Computed values

Q: What does PET-OMAD-S (machine-learned potential) give for MgCdZnO₃ (magnesium cadmium zinc oxide) (space group Cm)?
A: The B0 is 120 GPa.

Q: What does LDA give for TiMo₂Si₂C₅ (space group R3m)?
A: The density of states within about 0.2 eV of the Fermi energy is 0.419 states/eV per atom.

Task: estimate the PBEsol result for Ca3GeN3 (space group R-3) (remark: doubtful).
Answer: orientationally averaged electronic relative permittivity εr,∞ 6.644, lattice thermal conductivity at 300 K, averaged over x, y and z 6.162 W/mK, κL perpendicular to c at 300 K 6.441 W/mK, lattice thermal conductivity in the c direction at 300 K 5.605 W/mK, isotopically pure lattice thermal conductivity κ_pure at 300 K, averaged over x, y and z 6.218 W/mK and static refractive index n(0) averaged over directions 2.578

Q: What does LDA give for ordered Mg₀.₅Cd₀.₅O (space group R3̄m) ((0001) biaxial strain, ε = -1%)?
A: The strain energy Es is 2.094 meV atom⁻¹ and the average in-plane normal stress (+ tensile, − compressive) is -3.123 GPa.

Q: What does LDA give for CaSn2S3 (space group P-3m1) (remark: without LO-TO splitting)?
A: The highest Γ-point phonon frequency is 261 cm⁻¹.

Task: estimate the revTPSS result for RbCrS₂ (rubidium chromium sulfide) (space group R3m).
Answer: average electron effective mass 0.56 m₀

Q: What does r2SCAN give for Ca₂ZnPtN (calcium zinc platinum nitride) (space group P4/mmm)?
A: The average volume per atom is 18.1 Å³ per atom.

Q: What does HSE06 give for PtCoO₂ (platinum cobalt oxide) (space group R3̄m) ((0001) biaxial strain, ε = +1.2%)?
A: The softest optical mode frequency at q = 0 (negative if unstable) is 169.2 cm⁻¹.

Q: What does HISS+SOC give for ZrTa2TiB4 (space group Pmm2)?
A: The density of states within about 0.2 eV of the Fermi energy is 0.254 states/eV per atom.

Task: estimate the DD-RSH-CAM result for monoclinic digallium trisulfide (space group Cc).
Answer: computed lowest direct band-gap energy E_dir 3.537 eV
Measurements on it find a band gap of 3.4 eV.

Task: estimate the PBEsol+D3 result for K₂NaAuO (potassium sodium gold oxide) (space group P4/mmm).
Answer: E_form -0.72 eV per atom

Task: estimate the TM result for HgYOSe (space group C2) (remark: doubtful).
Answer: average volume per atom 20.5 Å³ per atom

Q: What does HSE06 give for Cu₂MnSiSe₄ (space group I4̄2m) ((001) biaxial strain, ε = -0.8%)?
A: The average volume per atom is 22.0 Å³ per atom.

Q: What does r2SCAN give for Y₂ScInN₄ (yttrium scandium indium nitride) (space group I4/mmm)?
A: The average volume per atom is 13.5 Å³ per atom.

Q: What does HSE06 give for intermetallic Co₂NiAl (space group P4/mmm) (P = 6 GPa)?
A: The softest optical mode frequency at q = 0 (negative if unstable) is 183.6 cm⁻¹.

Task: estimate the HISS+SOC result for Ba₂AuP (barium gold phosphide) (space group Fm3̄m) ((111) biaxial strain, ε = -1.5%).
Answer: computed VBM–CBM gap 0.99 eV

Task: estimate the HSE06 result for CdBe₃S₃Se (space group Pmm2) (uniaxial strain ε = -1.5% along [100]).
Answer: average volume per atom 17.2 Å³ per atom

Q: What does HSE06 give for CoPS (space group Pmn21)?
A: The transverse acoustic velocity vT in polycrystalline form is 5.047 km/s and the Debye temperature from elastic wave velocities is 697.9 K.

Q: What does r2SCAN give for ordered In₀.₂₅Ga₀.₇₅As (space group Pmm2) ((010) biaxial strain, ε = -0.5%) (remark: without LO-TO splitting)?
A: The highest Γ-point phonon frequency is 267 cm⁻¹.

Task: estimate the r²SCAN+D3(BJ)-ATM result for disodium hexafluorotitanate (space group P3̄1m).
Answer: E_form -3.47 eV per atom

Task: estimate the SevenNet-l3i5 (machine-learned potential) result for NbZn₂Si (niobium zinc silicide) (space group P4/mmm) (remark: doubtful: it relaxed to a cell whose proportions differ from the given one's by over 8%; without LO-TO splitting).
Answer: highest Γ-point phonon frequency 324 cm⁻¹

Task: estimate the HSE06 result for rhombohedral barium metatitanate.
Answer: computed lowest direct band-gap energy E_dir 4.334 eV
In experiments on BaTiO3 (tetragonal, P4mm), the smallest direct gap is 3.05 eV (single crystal, 298 K, from k^2 extrapolation, optical absorption edge).

Task: estimate the TM result for intermetallic CuAg₂Pd (space group I4/mmm).
Answer: density of states within about 0.2 eV of the Fermi energy 0.303 states/eV per atom

Task: estimate the PET-OMat-S (machine-learned potential) result for intermetallic Ca₃Zn (space group Pm3̄m).
Answer: E_form -0.01 eV per atom